Calculated properties

orthorhombic YAuSnTe3 [Pnma, No. 62]; r²SCAN+rVV10; number of 4d electrons per yttrium atom in filled states 2.0; number of 5d electrons per gold atom in filled states 9.7; DOS-weighted average of E − E_VBM over occupied Au 5d states -4.42 eV; number of 5s electrons per tin atom in filled states 1.9; DOS-weighted average of E − E_VBM over occupied Sn 5s states -6.38 eV; number of 5p electrons per tin atom in filled states 1.8
monoclinic C10H9BrClNO2 [P21, No. 4]; r²SCAN+rVV10; number of 2p electrons per nitrogen atom in filled states 3.9; DOS-weighted average of E − E_VBM over occupied N 2p states -4.96 eV; number of 4p electrons per bromine atom in filled states 5.0; DOS-weighted average of E − E_VBM over occupied Br 4p states -1.86 eV; number of 3p electrons per chlorine atom in filled states 5.2; DOS-weighted average of E − E_VBM over occupied Cl 3p states -2.23 eV
monoclinic NaTlBeCl4 [P21/m, No. 11]; r²SCAN+rVV10 shifted to the HSE06 gap; direct absorption onset at α = 1 μm⁻¹ 5.88 eV; calculated excess of the optical onset over the energy gap 0.47 eV; direct absorption onset at α = 10 μm⁻¹ 6.03 eV; α_direct at λ = 589 nm 0.00 per μm; ideal solar cell efficiency for a 0.5 μm thick absorber with direct absorption only 0.0 %
tetragonal Ti2CrIr [P4/mmm, No. 123]; DFT (r2SCAN); average interband contribution to Im(ε) in the 800–2500 nm range 28
hexagonal Hf3CuAu2Zn3 [P-62m, No. 189]; DFT (r2SCAN); number of 3d electrons per zinc atom in filled states 9.9; occupied Zn 3d band center relative to the Fermi level -7.36 eV
TiMoIr6 [P-6m2]; DFT (r2SCAN); optical absorption per unit volume of a small spherical particle in water between 400 and 700 nm 5.8 μm²/μm³; optical absorption per unit volume of a small spherical particle in water between 700 and 1350 nm 2.9 μm²/μm³
orthorhombic Ti2Ir5Si [Pbam, No. 55]; DFT (r2SCAN); ΔHf -0.91 eV/atom
Ac3Cu2CoO9 [P-3m1]; r²SCAN+U; Cu 3d partial density of states at the Fermi level per eV per Cu atom 0.17; Co 3d partial density of states at the Fermi level per eV per Co atom 0.060; Ac 6d partial density of states at the Fermi level per eV per Ac atom 0.001; Ac 5f partial density of states at the Fermi level per eV per Ac atom 0.002; O 2p partial density of states at the Fermi level per eV per O atom 0.038